First-principles data

1. a-SiO2 with 4.1 OH/nm², etch step (*O)2SiF2 + HF(g) + NH3(g) → (*O)SiF3 + *OH + NH3(g) (HF breaking the Si-O back bond, with NH3 as the proton's relay; once the site has reacted with 1 HF), 1.45 nm² cell, Si site starting with 1.57 and 1.57 Å bonds to F and 1.61 and 1.61 Å bonds to O: ωB97M-V//r²SCAN+rVV10 with a CCSD(T) cluster correction (remark: r2SCAN+rVV10 missed its lab check on barriers; one patch of a glass that a learned potential made; one site of one small amorphous model; the surface is metastable, as it has a lower form) activation barrier (from the adsorbed state) 0.58 eV, transition-state energy (relative to the separated reactants) -0.78 eV, reverse barrier (from an intermediate) 0.34 eV
2. slab of Ge(111) whose top-layer atoms are each capped with one H, etch step (*Ge)GeF3 → *GeF + GeF2(g) (GeF2 leaving; once the site has reacted with 2 HF), computational cell spanning 1.25 nm² in the surface plane: r²SCAN+rVV10 (remark: this method missed its lab check on barriers) activation barrier 1.12 eV, overall barrier (largest rise from any state to a later one, desorption included) 1.12 eV